DFT results

formula, space group, case, method, remark, formation energy E_f [eV]
Ba2MgGa3Al4, "P-4m2, no. 115", "V_{Al}^0 (site 2 of 3), 30-atom cell, from the pure elements", hybrid DFT (HSE06), doubtful: it includes the strain energy of another functional's geometry, 1.02
MgTiPd14, "P4/mmm, no. 123", "V_{Pd}^0 (site 1 of 5), 32-atom cell, from the pure elements", DFT (r2SCAN), -, 1.33
SrAgIn2, "Cmcm, no. 63", "In_{Ag}^0, 32-atom cell, from the pure elements", r²SCAN+SOC, doubtful: it includes the strain energy of another functional's geometry, -0.06
NbSn3S8, -, "neutral Sn vacancy (site 2 of 2) in a sheet, 36-atom cell, from the pure elements", DFT (PBEsol), -, 4.46
V3N2, "R-3c, no. 167", "v_{V}^0, 40-atom cell, V-rich", DFT (PBEsol), -, 2.36
Nb15In, "Pm-3m, no. 221", "O_{i}^0, 32-atom cell, In-rich", DFT (r2SCAN), -, -3.70
Co2AlGe, P4/mmm, "neutral Ge vacancy, 32-atom cell, from the pure elements", TM, doubtful: it includes the strain energy of another functional's geometry, 2.13
Ba3Cu3Si2, "R-3m, no. 166", "H_{i}^0, 32-atom cell, from the pure elements", r²SCAN+SOC, doubtful: it includes the strain energy of another functional's geometry, -0.21
MgPtAu6, "C2/m, no. 12", "Au_{Pt}^0, 32-atom cell, from the pure elements", AM05, doubtful: it includes the strain energy of another functional's geometry, 0.01
HgZn3SSe3, "P1, no. 1", "Hg_{Zn}^0 (next to 2 S and 2 Se), 32-atom cell, from the pure elements", DFT (LDA), doubtful: it includes the strain energy of another functional's geometry, 0.91
Ta2Nb2W7Mo, "P3m1, no. 156", "V_{W}^0 (next to 4 Ta and 4 W), 36-atom cell, from the pure elements", DFT (r2SCAN), -, 4.22
CaPt5Sb, "P-1, no. 2", "V_{Ca}^0 (18-fold site), 42-atom cell, from the pure elements", DFT (PBEsol), -, 4.36
GeSi13, "R3, no. 146", "Cu_{i}^0, 28-atom cell, Si-rich", hybrid DFT (HSE06), doubtful: it includes the strain energy of another functional's geometry, 1.79
Ba2Pd3AuSn4, "P-4m2, no. 115", "Pd_{i}^0, 30-atom cell, from the pure elements", hybrid DFT (HSE06), doubtful: it includes the strain energy of another functional's geometry, -0.07
Ti6PdSb2, "P31m, no. 157", "V_{Ti}^0 (13-fold site), 27-atom cell, from the pure elements", DFT (r2SCAN), -, 2.24
LaPO4, P21/c, "neutral La vacancy, 24-atom cell, from the pure elements", DFT (PBEsol), -, 15.11
K5F4Cl, "R-3m, no. 166", "V_{K}^0 (site 2 of 3), 40-atom cell, from the pure elements", r²SCAN+rVV10, -, 5.53
GaAl3B2P6, "C2, no. 5", "Cu_{i}^0, 36-atom cell, from the pure elements", r²SCAN+SOC, doubtful: it includes the strain energy of another functional's geometry, 2.22
Mn2GeI6, -, "neutral Mn vacancy in a sheet, 36-atom cell, from the pure elements", hybrid DFT (HSE06), not the ground state; doubtful: it includes the strain energy of another functional's geometry, 3.88
Sb2Te5, -, "neutral Sb vacancy in a sheet, 35-atom cell, Sb-rich", DFT (r2SCAN), doubtful: it includes the strain energy of another functional's geometry, 1.31
Y2SSe2, Cmcm, "neutral Y vacancy (6-fold site), 30-atom cell, from the pure elements", optPBE-vdW, doubtful: it includes the strain energy of another functional's geometry, 6.85
IrPdNi2Si2, P4mm, "neutral Pd-on-Si antisite (next to 1 Ir, 4 Ni and 4 Pd), 24-atom cell, from the pure elements", DFT (r2SCAN), -, 3.75
PtCuZn3Sn2, "P63/mmc, no. 194", "Zn_{Sn}^0, 42-atom cell, from the pure elements", DFT (PBEsol), doubtful, 0.02
CaHg2, "P6/mmm, no. 191", "V_{Ca}^0, 36-atom cell, Hg-rich", DFT (r2SCAN), -, 0.70